First-principles data

formula & case & functional & remark & core-level Ge 3d5/2 binding energy (from the vacuum level of the adsorbate-free surface, calibrated to one measured line) [eV] & core-level Ge 3d5/2 binding-energy shift (relative to the substrate's own line) [eV] \\
\hline
clean Ge(100)-p(2×2) with buckled dimers & surface Ge atom (bonded to 3 Ge, and to Ti of the adsorbate; 0.3 Å below the adsorbate-free surface's top heavy atom) beside intact adsorbed Ti(NMe2)4, coverage 0.78 per nm² & PBEsol ΔSCF on r2SCAN+rVV10 geometries & its lab check passed, but had no case like this; a 3p hole stands in for the 3d one & 33.30 & -0.53 \\